Relaxed structures from a DFT study of Ga on Si's site at the C core of the basal 90° Shockley partial in SiC (P63mc)

They can include metastable forms and reference structures, such as a clean host or a free molecule. Learned potentials proposed many of the starting structures, and made any amorphous part.

The defect in the dipole's cell (C448GaSi447, net moment 1 μB), relaxed in r2SCAN:
896
Lattice="19.5304 -20.1947 -1.4829 17.7455 20.1947 1.5496 0 0 12.3107" pbc="T T T"
C 7.017 -2.979 -0.076
Si 5.338 -2.255 -0.096
C 19.105 -17.969 -0.035
Si 20.902 -17.344 -0.035
C 20.985 -15.451 -0.011
C 15.69 -15.425 -0.015
Si 17.463 -14.802 -0.009
Si 22.777 -14.825 -0.004
C 17.5 -12.908 0.013
C 22.815 -12.92 0.022
Si 15.737 -12.277 0.014
Si 21.042 -12.286 0.02
Si 26.389 -12.308 0.045
C 10.429 -10.418 0.025
C 15.736 -10.398 0.033
C 21.052 -10.39 0.04
Si 13.963 -9.78 0.033
Si 19.272 -9.76 0.04
Si 24.619 -9.745 0.049
C 8.648 -7.956 0.007
Si 10.421 -7.362 0.039
C 31.813 -5.314 0.027
Si 6.938 -4.857 -0.029
Si 28.179 -4.573 0.036
C 33.737 -2.81 -0.008
C 28.17 -2.6 0.001
Si 31.968 -2.148 -0.024
C 26.398 -10.391 0.051
C 13.941 -7.902 0.052
C 19.25 -7.864 0.06
C 24.615 -7.828 0.064
C 29.973 -7.82 0.051
Si 15.697 -7.261 0.059
Si 21.022 -7.23 0.066
Si 26.399 -7.174 0.066
C 10.412 -5.513 0.064
C 15.646 -5.379 0.083
C 20.968 -5.339 0.087
C 26.384 -5.254 0.08
Si 12.141 -4.826 0.083
Si 17.393 -4.729 0.089
Si 22.737 -4.692 0.095
C 12.085 -2.944 0.127
C 17.28 -2.837 0.112
C 22.621 -2.799 0.124
Si 15.485 -2.221 0.122
Si 20.793 -2.187 0.118
Si 26.225 -2.074 0.132
C 15.272 -0.335 0.138
C 20.577 -0.304 0.137
Si 18.771 0.322 0.126
Si 10.32 -2.441 0.151
Si 13.446 0.276 0.189
Si 24.047 0.369 0.195
C 25.842 -0.22 0.3
C 9.808 -0.625 0.376
C 8.363 -0.58 1.086
C 29.622 -0.194 1.302
C 2.936 -0.318 1.412
Si 4.763 0.296 1.369
Si 31.412 0.386 1.424
C 4.941 2.186 1.43
Si 6.78 2.772 1.438
Si 18.246 -17.332 1.506
C 23.658 -15.47 1.531
C 18.329 -15.441 1.526
Si 14.834 -14.777 1.527
Si 20.111 -14.812 1.531
C 14.858 -12.895 1.549
Si 7.768 -7.355 1.54
C 7.781 -5.499 1.525
C 4.439 -2.876 1.452
C 31 -2.757 1.529
Si 7.899 -2.411 1.458
Si 2.715 -2.214 1.453
Si 34.671 -2.184 1.525
Si 29.209 -2.049 1.499
C 34.882 -0.291 1.488
Si 36.685 0.334 1.5
C 31.588 2.275 1.497
Si 33.361 2.882 1.511
Si 28.167 3.02 1.525
C 6.822 4.681 1.494
C 28.179 4.868 1.54
Si 29.949 5.45 1.538
C 12.207 9.785 1.55
Si 10.43 10.444 1.543
C 15.8 12.312 1.53
C 21.1 12.283 1.535
Si 17.585 12.932 1.528
Si 22.872 12.885 1.537
Si 12.243 12.978 1.528
C 17.645 14.825 1.506
C 22.91 14.763 1.514
Si 14.1 15.487 1.503
Si 19.436 15.452 1.502
C 19.556 17.349 1.472
Si 17.812 17.996 1.471
C 20.152 -12.913 1.555
C 25.489 -12.942 1.577
Si 13.092 -12.273 1.551
Si 18.383 -12.283 1.555
Si 23.713 -12.293 1.567
C 13.088 -10.408 1.568
C 18.389 -10.394 1.575
C 23.725 -10.387 1.583
Si 11.314 -9.81 1.567
Si 16.614 -9.766 1.576
Si 21.942 -9.754 1.583
Si 27.291 -9.742 1.594
C 11.302 -7.949 1.579
C 16.588 -7.877 1.596
C 21.928 -7.85 1.601
C 27.296 -7.815 1.601
Si 13.054 -7.3 1.594
Si 18.352 -7.243 1.602
Si 23.706 -7.208 1.607
Si 29.08 -7.167 1.589
C 13.019 -5.426 1.621
C 18.295 -5.356 1.624
C 23.665 -5.309 1.627
C 29.093 -5.233 1.576
Si 9.546 -4.925 1.609
Si 14.756 -4.759 1.628
Si 20.053 -4.714 1.63
Si 30.925 -4.657 1.563
Si 25.445 -4.644 1.63
C 10.494 2.207 1.623
C 15.937 2.202 1.646
C 21.249 2.229 1.645
C 26.431 2.389 1.638
Si 12.292 2.792 1.633
Si 17.7 2.837 1.637
Si 22.987 2.876 1.645
C 12.245 4.695 1.599
C 17.615 4.726 1.609
C 22.921 4.76 1.61
Si 8.628 5.302 1.559
Si 14.023 5.342 1.6
Si 19.379 5.364 1.606
Si 24.664 5.429 1.596
C 8.636 7.231 1.553
C 13.995 7.249 1.577
C 19.339 7.257 1.583
C 24.643 7.299 1.578
C 29.955 7.318 1.559
Si 12.206 7.872 1.568
Si 17.559 7.88 1.578
Si 22.869 7.892 1.58
Si 28.18 7.919 1.563
C 17.551 9.772 1.557
C 22.856 9.764 1.563
Si 15.777 10.41 1.55
Si 21.089 10.395 1.557
Si 26.397 10.376 1.567
C 9.565 -3.094 1.677
C 14.661 -2.874 1.657
C 19.935 -2.821 1.654
C 25.351 -2.745 1.668
Si 12.88 -2.273 1.676
Si 18.126 -2.202 1.653
Si 23.486 -2.156 1.668
C 12.658 -0.42 1.726
C 17.923 -0.317 1.667
C 23.219 -0.279 1.72
Si 16.108 0.308 1.676
Si 21.418 0.338 1.68
Si 26.624 0.544 1.882
Ga 10.7 0.243 1.976
Si 7.483 0.213 2.772
Si 28.833 0.548 2.805
C 5.621 -0.361 2.879
C 19.105 -17.97 3.042
Si 20.902 -17.345 3.043
Si 6.934 -4.862 3.05
C 7.009 -2.988 3.001
Si 5.333 -2.257 2.979
C 32.239 -0.262 2.976
Si 2.075 0.322 2.96
Si 34.037 0.35 3.021
C 7.687 2.106 2.967
C 2.243 2.213 2.982
C 34.207 2.239 3.047
C 29.009 2.394 3.042
Si 4.057 2.828 2.978
Si 30.768 2.943 3.044
Si 5.931 5.336 3.034
C 14.977 14.843 3.045
C 20.29 14.807 3.046
Si 22.071 15.42 3.044
Si 16.779 15.466 3.041
C 16.897 17.364 3.015
C 20.985 -15.451 3.067
C 15.69 -15.425 3.062
Si 17.463 -14.802 3.068
Si 22.777 -14.826 3.074
C 17.5 -12.908 3.09
C 22.815 -12.92 3.1
Si 15.737 -12.277 3.091
Si 21.042 -12.286 3.098
Si 26.388 -12.309 3.123
C 10.429 -10.418 3.102
C 15.736 -10.398 3.111
C 21.052 -10.391 3.117
C 26.398 -10.392 3.129
Si 13.963 -9.78 3.111
Si 19.272 -9.76 3.118
Si 24.619 -9.745 3.127
C 8.648 -7.956 3.085
C 13.941 -7.902 3.13
C 19.25 -7.864 3.138
C 24.615 -7.828 3.142
C 29.973 -7.82 3.129
Si 10.421 -7.362 3.118
Si 15.697 -7.261 3.139
Si 21.022 -7.23 3.144
Si 26.399 -7.175 3.144
C 10.412 -5.515 3.145
C 31.813 -5.314 3.104
Si 28.179 -4.573 3.113
C 33.737 -2.81 3.07
C 28.17 -2.6 3.078
Si 31.969 -2.148 3.054
Si 9.547 2.721 3.128
C 9.521 4.652 3.123
C 14.935 4.712 3.145
C 20.275 4.737 3.15
C 25.546 4.83 3.136
C 30.813 4.816 3.072
Si 11.321 5.307 3.129
Si 16.709 5.353 3.143
Si 22.03 5.38 3.145
Si 27.301 5.465 3.09
C 11.311 7.23 3.109
C 16.671 7.253 3.12
C 21.995 7.266 3.122
C 27.295 7.325 3.1
Si 9.531 7.873 3.094
Si 14.886 7.877 3.113
Si 20.219 7.882 3.118
Si 25.52 7.91 3.113
C 9.537 9.795 3.083
C 14.883 9.776 3.093
C 20.207 9.767 3.098
C 25.511 9.77 3.107
Si 13.106 10.421 3.086
Si 18.438 10.404 3.092
Si 23.738 10.383 3.1
C 13.127 12.332 3.069
C 18.458 12.3 3.07
C 23.739 12.257 3.081
Si 14.921 12.947 3.065
Si 20.234 12.917 3.069
C 15.645 -5.379 3.164
C 20.968 -5.339 3.165
C 26.384 -5.254 3.158
Si 12.136 -4.817 3.164
Si 17.392 -4.729 3.168
Si 22.737 -4.692 3.172
C 12.077 -2.93 3.209
C 17.278 -2.836 3.191
C 22.62 -2.799 3.202
Si 15.482 -2.222 3.198
Si 20.793 -2.187 3.196
Si 26.225 -2.074 3.209
C 15.26 -0.336 3.225
C 20.576 -0.304 3.215
Si 18.77 0.322 3.204
C 13.236 2.17 3.186
C 18.605 2.215 3.181
C 23.867 2.26 3.19
Si 15.012 2.817 3.176
Si 20.356 2.85 3.178
Si 25.57 2.969 3.175
Si 10.31 -2.402 3.258
Si 13.422 0.274 3.257
Si 24.047 0.369 3.272
C 25.842 -0.22 3.378
C 9.827 -0.615 3.629
C 8.291 -0.584 4.197
C 29.623 -0.194 4.38
Si 4.756 0.293 4.448
C 4.436 -2.878 4.529
Si 7.879 -2.413 4.539
Si 2.713 -2.215 4.53
C 2.931 -0.319 4.49
Si 31.413 0.386 4.502
C 4.938 2.184 4.508
Si 6.778 2.769 4.519
C 19.556 17.349 4.548
Si 17.812 17.996 4.548
C 18.009 19.892 4.52
Si 18.246 -17.333 4.584
C 23.657 -15.47 4.609
C 18.329 -15.441 4.604
Si 14.834 -14.777 4.605
Si 20.111 -14.812 4.609
C 14.858 -12.895 4.627
C 20.152 -12.913 4.632
Si 13.092 -12.273 4.629
Si 18.383 -12.283 4.633
Si 23.712 -12.293 4.645
C 13.088 -10.408 4.646
Si 11.314 -9.81 4.645
Si 7.765 -7.358 4.619
C 7.775 -5.504 4.604
Si 30.925 -4.657 4.64
C 31 -2.757 4.607
Si 34.671 -2.184 4.602
Si 29.209 -2.049 4.577
C 34.882 -0.291 4.565
Si 36.685 0.333 4.577
C 31.588 2.275 4.575
Si 33.361 2.882 4.588
Si 28.167 3.02 4.602
C 6.82 4.679 4.572
C 28.179 4.868 4.618
Si 8.625 5.3 4.64
Si 29.949 5.45 4.616
C 8.634 7.23 4.634
C 29.955 7.318 4.636
Si 12.204 7.869 4.646
Si 28.18 7.919 4.64
C 12.207 9.783 4.628
C 17.551 9.772 4.634
C 22.856 9.764 4.641
Si 10.43 10.443 4.621
Si 15.777 10.409 4.628
Si 21.088 10.395 4.634
Si 26.397 10.376 4.645
C 15.8 12.312 4.608
C 21.099 12.282 4.613
Si 17.585 12.932 4.605
Si 22.871 12.883 4.615
Si 12.243 12.978 4.606
C 17.645 14.825 4.584
C 22.907 14.76 4.592
Si 14.1 15.487 4.58
Si 19.435 15.451 4.58
C 25.488 -12.943 4.654
C 18.389 -10.395 4.653
C 23.725 -10.388 4.661
Si 16.614 -9.766 4.654
Si 21.942 -9.754 4.661
Si 27.291 -9.743 4.671
C 11.302 -7.949 4.657
C 16.589 -7.877 4.674
C 21.928 -7.85 4.679
C 27.296 -7.815 4.679
Si 13.053 -7.299 4.671
Si 18.352 -7.243 4.68
Si 23.706 -7.208 4.684
Si 29.08 -7.167 4.667
C 13.018 -5.425 4.697
C 18.295 -5.356 4.702
C 23.665 -5.309 4.705
C 29.093 -5.233 4.654
Si 9.539 -4.93 4.687
Si 14.751 -4.753 4.705
Si 20.053 -4.714 4.708
Si 25.445 -4.644 4.708
C 14.65 -2.86 4.736
C 19.934 -2.821 4.732
C 25.351 -2.745 4.745
Si 18.125 -2.201 4.731
Si 23.486 -2.156 4.746
C 17.92 -0.316 4.745
C 10.508 2.091 4.722
C 15.935 2.202 4.722
C 21.249 2.229 4.722
C 26.431 2.389 4.715
Si 12.301 2.77 4.717
Si 17.699 2.837 4.714
Si 22.987 2.876 4.722
C 12.236 4.676 4.677
C 17.614 4.726 4.687
C 22.921 4.76 4.688
Si 14.02 5.333 4.677
Si 19.379 5.364 4.684
Si 24.664 5.429 4.673
C 13.992 7.243 4.654
C 19.339 7.257 4.661
C 24.643 7.299 4.655
Si 17.558 7.88 4.655
Si 22.869 7.892 4.657
C 9.545 -3.108 4.759
Si 12.864 -2.259 4.755
C 12.571 -0.375 4.83
C 23.219 -0.279 4.797
Si 16.105 0.309 4.755
Si 21.418 0.338 4.758
Si 10.696 0.186 4.985
Si 26.624 0.544 4.959
Si 7.476 0.2 5.834
Si 28.834 0.548 5.883
C 5.612 -0.363 5.96
Si 2.073 0.321 6.038
C 7.683 2.102 6.046
C 19.105 -17.97 6.12
Si 20.902 -17.345 6.121
C 20.984 -15.451 6.145
C 15.69 -15.425 6.14
Si 17.463 -14.802 6.146
Si 6.931 -4.862 6.129
C 7.001 -2.991 6.085
C 33.737 -2.81 6.148
Si 5.327 -2.258 6.059
Si 31.969 -2.149 6.132
C 32.239 -0.262 6.054
Si 34.038 0.349 6.099
C 2.241 2.213 6.06
C 34.207 2.239 6.125
C 29.009 2.394 6.119
Si 4.055 2.827 6.055
Si 30.768 2.943 6.121
C 30.813 4.816 6.149
Si 5.93 5.335 6.112
C 13.127 12.332 6.147
C 18.457 12.299 6.148
Si 14.92 12.946 6.143
Si 20.234 12.917 6.147
C 14.977 14.843 6.123
C 20.289 14.806 6.124
Si 22.069 15.419 6.122
Si 16.779 15.466 6.118
C 16.897 17.364 6.092
Si 22.776 -14.826 6.152
C 17.5 -12.908 6.168
C 22.815 -12.92 6.177
Si 15.737 -12.277 6.169
Si 21.042 -12.286 6.176
Si 26.389 -12.311 6.2
C 10.429 -10.419 6.18
C 15.736 -10.398 6.188
C 21.052 -10.391 6.195
C 26.399 -10.393 6.206
Si 13.963 -9.78 6.189
Si 19.272 -9.76 6.196
Si 24.619 -9.745 6.204
C 8.648 -7.956 6.163
C 13.941 -7.901 6.207
C 19.25 -7.864 6.215
C 24.616 -7.829 6.22
C 29.974 -7.82 6.206
Si 10.421 -7.362 6.196
Si 15.696 -7.259 6.215
Si 21.022 -7.23 6.221
Si 26.399 -7.175 6.221
C 10.413 -5.515 6.222
C 15.644 -5.376 6.24
C 20.968 -5.339 6.242
C 26.384 -5.254 6.235
C 31.814 -5.314 6.182
Si 12.137 -4.819 6.24
Si 17.391 -4.727 6.245
Si 22.737 -4.692 6.25
Si 28.18 -4.573 6.191
C 28.17 -2.6 6.156
Si 9.544 2.695 6.213
C 9.526 4.631 6.195
C 14.935 4.712 6.223
C 20.275 4.737 6.227
C 25.546 4.83 6.213
Si 11.32 5.3 6.207
Si 16.709 5.354 6.22
Si 22.03 5.38 6.222
Si 27.301 5.465 6.168
C 11.31 7.224 6.186
C 16.671 7.253 6.197
C 21.996 7.266 6.199
C 27.295 7.325 6.178
Si 9.531 7.872 6.172
Si 14.885 7.874 6.191
Si 20.219 7.882 6.196
Si 25.52 7.91 6.19
C 9.538 9.794 6.16
C 14.883 9.775 6.17
C 20.207 9.766 6.176
C 25.511 9.77 6.185
Si 13.106 10.42 6.164
Si 18.438 10.403 6.17
Si 23.737 10.382 6.177
C 23.737 12.254 6.159
C 12.08 -2.932 6.286
C 17.276 -2.835 6.268
C 22.62 -2.799 6.28
Si 10.314 -2.408 6.315
Si 15.48 -2.219 6.276
Si 20.793 -2.187 6.273
Si 26.225 -2.074 6.287
C 15.253 -0.333 6.303
C 20.576 -0.303 6.292
Si 13.424 0.281 6.343
Si 18.769 0.323 6.282
Si 24.047 0.369 6.35
C 13.243 2.173 6.271
C 18.604 2.215 6.258
C 23.867 2.26 6.267
Si 15.018 2.819 6.257
Si 20.356 2.851 6.256
Si 25.57 2.969 6.252
C 25.842 -0.22 6.455
C 9.887 -0.574 6.631
C 8.302 -0.562 7.263
C 29.623 -0.194 7.457
Si 4.755 0.293 7.524
C 4.433 -2.878 7.609
Si 7.886 -2.397 7.604
Si 2.711 -2.214 7.609
C 2.929 -0.318 7.569
C 34.882 -0.291 7.644
Si 31.413 0.386 7.579
C 4.938 2.184 7.586
Si 6.778 2.77 7.593
C 6.82 4.679 7.649
C 19.555 17.349 7.626
Si 17.811 17.996 7.626
C 18.008 19.892 7.599
Si 18.246 -17.333 7.661
C 23.657 -15.47 7.687
C 18.329 -15.441 7.682
Si 14.834 -14.777 7.683
Si 20.111 -14.812 7.687
C 14.858 -12.895 7.704
C 20.152 -12.913 7.71
C 25.488 -12.942 7.731
Si 13.092 -12.274 7.706
Si 18.383 -12.283 7.711
Si 23.712 -12.293 7.722
C 13.089 -10.408 7.723
C 18.389 -10.394 7.73
C 23.725 -10.387 7.738
Si 11.314 -9.81 7.722
Si 16.614 -9.765 7.731
Si 21.942 -9.753 7.738
Si 27.291 -9.743 7.749
C 11.303 -7.95 7.734
Si 7.767 -7.355 7.696
Si 13.054 -7.299 7.748
Si 29.08 -7.167 7.744
C 7.779 -5.5 7.681
C 29.093 -5.233 7.731
Si 30.925 -4.657 7.718
C 31 -2.757 7.684
Si 34.671 -2.184 7.68
Si 29.209 -2.049 7.655
Si 36.686 0.333 7.656
C 31.588 2.275 7.652
Si 33.361 2.882 7.666
Si 28.167 3.02 7.68
C 28.179 4.867 7.696
Si 8.627 5.292 7.715
Si 29.949 5.449 7.694
C 8.636 7.224 7.709
C 13.992 7.242 7.732
C 19.339 7.257 7.738
C 24.643 7.299 7.733
C 29.955 7.318 7.714
Si 12.204 7.868 7.723
Si 17.558 7.88 7.733
Si 22.869 7.892 7.735
Si 28.18 7.919 7.718
C 12.207 9.782 7.705
C 17.551 9.771 7.712
C 22.856 9.764 7.719
Si 10.43 10.444 7.698
Si 15.777 10.409 7.705
Si 21.088 10.395 7.712
Si 26.397 10.376 7.722
C 15.8 12.311 7.685
C 21.098 12.281 7.69
Si 17.584 12.932 7.683
Si 22.87 12.882 7.692
Si 12.243 12.978 7.683
C 17.644 14.825 7.661
C 22.905 14.759 7.67
Si 14.1 15.487 7.658
Si 19.435 15.451 7.657
C 16.588 -7.876 7.751
C 21.928 -7.85 7.757
C 27.296 -7.815 7.756
Si 18.352 -7.243 7.757
Si 23.707 -7.208 7.762
C 13.018 -5.425 7.774
C 18.295 -5.355 7.779
C 23.665 -5.309 7.782
Si 9.542 -4.921 7.76
Si 14.752 -4.752 7.783
Si 20.053 -4.713 7.786
Si 25.445 -4.644 7.786
C 9.554 -3.09 7.828
C 14.65 -2.859 7.814
C 19.934 -2.821 7.809
C 25.351 -2.745 7.823
Si 12.866 -2.26 7.834
Si 18.125 -2.201 7.808
Si 23.487 -2.156 7.823
C 17.92 -0.316 7.822
Si 16.105 0.309 7.832
Si 21.419 0.338 7.835
C 10.51 2.088 7.804
C 15.938 2.203 7.801
C 21.249 2.229 7.8
C 26.431 2.389 7.793
Si 12.305 2.772 7.798
Si 17.701 2.837 7.792
Si 22.987 2.876 7.8
C 12.237 4.676 7.756
C 17.615 4.727 7.765
C 22.921 4.76 7.765
Si 14.021 5.334 7.756
Si 19.379 5.364 7.761
Si 24.664 5.429 7.751
C 12.578 -0.376 7.914
C 23.22 -0.279 7.875
Si 26.624 0.544 8.037
Si 10.709 0.189 8.055
Si 7.488 0.208 8.9
C 5.619 -0.361 9.033
Si 28.834 0.548 8.961
Si 5.331 -2.255 9.133
C 32.239 -0.262 9.132
Si 2.076 0.322 9.117
C 7.685 2.107 9.123
C 2.243 2.213 9.138
Si 4.056 2.827 9.133
C 19.105 -17.969 9.198
Si 20.902 -17.345 9.198
C 20.985 -15.451 9.222
C 15.69 -15.425 9.218
Si 17.463 -14.802 9.224
Si 22.777 -14.825 9.229
C 17.5 -12.908 9.246
Si 15.737 -12.277 9.247
C 8.648 -7.956 9.241
Si 6.933 -4.857 9.204
C 7.007 -2.983 9.155
C 33.737 -2.81 9.225
C 28.17 -2.6 9.234
Si 31.969 -2.148 9.21
Si 34.037 0.35 9.177
C 34.207 2.239 9.203
C 29.009 2.394 9.197
Si 30.768 2.943 9.199
C 30.813 4.816 9.227
Si 5.93 5.336 9.188
Si 27.301 5.465 9.246
Si 9.531 7.873 9.247
C 9.538 9.795 9.237
C 14.883 9.775 9.248
Si 13.106 10.42 9.241
Si 18.438 10.403 9.247
C 13.127 12.332 9.224
C 18.457 12.299 9.226
C 23.739 12.256 9.236
Si 14.921 12.946 9.22
Si 20.233 12.917 9.225
C 14.977 14.843 9.2
C 20.288 14.806 9.202
Si 22.068 15.419 9.2
Si 16.779 15.466 9.196
C 16.897 17.364 9.171
C 22.815 -12.92 9.255
Si 21.042 -12.286 9.253
Si 26.388 -12.308 9.277
C 10.429 -10.419 9.258
C 15.737 -10.398 9.266
C 21.052 -10.39 9.273
C 26.398 -10.391 9.284
Si 13.963 -9.781 9.266
Si 19.272 -9.76 9.273
Si 24.619 -9.744 9.282
C 13.942 -7.902 9.284
C 19.25 -7.864 9.293
C 24.615 -7.828 9.297
C 29.973 -7.82 9.284
Si 10.421 -7.362 9.272
Si 15.697 -7.26 9.293
Si 21.022 -7.23 9.299
Si 26.399 -7.174 9.299
C 10.413 -5.514 9.295
C 15.644 -5.376 9.317
C 20.968 -5.339 9.32
C 26.384 -5.254 9.313
C 31.813 -5.314 9.26
Si 12.139 -4.821 9.317
Si 17.392 -4.728 9.322
Si 22.737 -4.692 9.327
Si 28.18 -4.573 9.269
C 17.277 -2.835 9.346
C 13.246 2.174 9.35
C 18.606 2.215 9.335
C 23.867 2.259 9.345
Si 9.545 2.698 9.293
Si 15.02 2.82 9.335
Si 20.357 2.851 9.333
Si 25.57 2.969 9.33
C 9.527 4.633 9.271
C 14.936 4.712 9.301
C 20.276 4.737 9.305
C 25.546 4.83 9.291
Si 11.321 5.302 9.286
Si 16.71 5.354 9.298
Si 22.03 5.38 9.3
C 11.31 7.226 9.264
C 16.671 7.253 9.275
C 21.996 7.266 9.277
C 27.295 7.324 9.255
Si 14.885 7.875 9.268
Si 20.22 7.882 9.274
Si 25.52 7.91 9.268
C 20.207 9.766 9.254
C 25.511 9.77 9.262
Si 23.737 10.383 9.255
C 12.083 -2.935 9.364
C 22.621 -2.799 9.357
Si 10.32 -2.409 9.393
Si 15.481 -2.219 9.355
Si 20.793 -2.187 9.351
Si 26.225 -2.074 9.365
C 15.256 -0.333 9.381
C 20.578 -0.304 9.369
Si 13.43 0.281 9.425
Si 18.772 0.323 9.358
Si 24.047 0.369 9.428
C 25.842 -0.22 9.533
C 9.89 -0.574 9.704
C 8.307 -0.558 10.329
C 29.622 -0.194 10.535
C 2.939 -0.318 10.65
Si 4.769 0.295 10.602
Si 18.246 -17.332 10.739
C 4.44 -2.875 10.687
Si 7.889 -2.394 10.676
Si 2.716 -2.214 10.688
Si 29.209 -2.05 10.732
C 34.882 -0.291 10.721
Si 36.685 0.334 10.734
Si 31.412 0.386 10.657
C 4.942 2.185 10.664
C 31.588 2.275 10.73
Si 6.78 2.775 10.669
Si 33.361 2.882 10.744
C 6.821 4.683 10.725
C 17.645 14.825 10.74
C 22.907 14.761 10.747
Si 14.1 15.487 10.736
Si 19.435 15.452 10.736
C 19.556 17.349 10.706
Si 17.812 17.996 10.705
C 18.01 19.892 10.678
C 23.658 -15.47 10.764
C 18.329 -15.441 10.759
Si 14.834 -14.777 10.76
Si 20.111 -14.811 10.765
C 14.858 -12.895 10.782
C 20.152 -12.913 10.788
C 25.489 -12.941 10.809
Si 13.092 -12.273 10.784
Si 18.383 -12.283 10.788
Si 23.713 -12.293 10.8
C 13.089 -10.408 10.801
C 18.389 -10.394 10.808
C 23.725 -10.387 10.816
Si 11.314 -9.81 10.8
Si 16.614 -9.766 10.809
Si 21.942 -9.753 10.816
Si 27.291 -9.742 10.827
C 11.302 -7.949 10.811
C 16.589 -7.877 10.828
C 21.928 -7.85 10.834
C 27.296 -7.814 10.834
Si 7.766 -7.356 10.773
Si 13.055 -7.301 10.825
Si 18.352 -7.243 10.835
Si 23.706 -7.208 10.84
Si 29.08 -7.167 10.822
C 7.777 -5.501 10.757
C 29.093 -5.232 10.809
Si 9.54 -4.93 10.834
Si 30.925 -4.657 10.796
C 31 -2.757 10.762
Si 34.671 -2.184 10.758
Si 28.167 3.02 10.758
C 12.238 4.679 10.834
C 17.615 4.727 10.842
C 22.921 4.76 10.843
C 28.179 4.868 10.773
Si 8.626 5.304 10.788
Si 14.022 5.336 10.834
Si 19.379 5.365 10.839
Si 24.664 5.429 10.829
Si 29.949 5.45 10.771
C 8.635 7.232 10.783
C 13.993 7.244 10.81
C 19.34 7.258 10.816
C 24.643 7.299 10.811
C 29.955 7.318 10.792
Si 12.205 7.871 10.8
Si 17.559 7.88 10.811
Si 22.869 7.892 10.812
Si 28.18 7.919 10.796
C 12.207 9.784 10.782
C 17.551 9.772 10.79
C 22.856 9.764 10.796
Si 10.43 10.444 10.775
Si 15.777 10.41 10.783
Si 21.088 10.395 10.79
Si 26.397 10.376 10.8
C 15.8 12.312 10.763
C 21.099 12.282 10.768
Si 17.585 12.932 10.761
Si 22.871 12.884 10.77
Si 12.243 12.978 10.761
C 13.02 -5.428 10.851
C 18.295 -5.356 10.857
C 23.665 -5.309 10.86
Si 14.753 -4.754 10.861
Si 20.054 -4.714 10.863
Si 25.445 -4.644 10.863
C 9.552 -3.103 10.894
C 14.652 -2.861 10.891
C 19.935 -2.821 10.886
C 25.351 -2.745 10.901
Si 12.868 -2.262 10.912
Si 18.127 -2.202 10.886
Si 23.487 -2.156 10.901
C 17.926 -0.316 10.897
Si 16.115 0.309 10.907
Si 21.419 0.338 10.913
C 10.511 2.097 10.882
C 15.939 2.203 10.879
C 21.249 2.229 10.878
C 26.431 2.389 10.871
Si 12.308 2.776 10.878
Si 17.701 2.838 10.87
Si 22.987 2.876 10.878
C 12.579 -0.376 10.991
C 23.219 -0.279 10.953
Si 10.718 0.205 11.13
Si 26.624 0.544 11.115
Si 7.514 0.23 11.97
Si 28.833 0.548 12.038
C 5.639 -0.36 12.12
C 32.239 -0.262 12.21
Si 2.076 0.322 12.193
C 7.693 2.118 12.2
C 2.243 2.214 12.215
Si 4.057 2.828 12.21
C 16.897 17.364 12.249
Si 34.037 0.35 12.254
C 34.207 2.24 12.28
C 29.009 2.394 12.275
Si 30.768 2.943 12.277
C 9.524 4.658 12.339
C 30.813 4.816 12.305
Si 5.931 5.337 12.267
Si 27.301 5.465 12.323
C 11.312 7.233 12.341
C 27.295 7.325 12.333
Si 9.531 7.874 12.325
Si 14.886 7.877 12.346
Si 25.52 7.91 12.346
C 9.537 9.796 12.315
C 14.883 9.777 12.325
C 20.207 9.767 12.332
C 25.511 9.77 12.34
Si 13.106 10.421 12.319
Si 18.438 10.404 12.325
Si 23.737 10.383 12.333
C 13.127 12.333 12.302
C 18.458 12.3 12.303
C 23.738 12.256 12.314
Si 14.921 12.947 12.298
Si 20.234 12.917 12.302
C 14.977 14.843 12.278
C 20.29 14.807 12.28
Si 22.071 15.421 12.277
Si 16.779 15.466 12.274
C 13.245 2.173 12.427
C 18.605 2.215 12.414
C 23.867 2.259 12.423
Si 9.552 2.734 12.371
Si 15.018 2.82 12.413
Si 20.357 2.851 12.411
Si 25.57 2.969 12.408
C 14.937 4.714 12.379
C 20.276 4.737 12.383
C 25.546 4.83 12.369
Si 11.322 5.312 12.362
Si 16.71 5.354 12.376
Si 22.03 5.38 12.378
C 16.672 7.254 12.352
C 21.996 7.266 12.355
Si 20.22 7.883 12.352
C 18.01 19.892 13.754
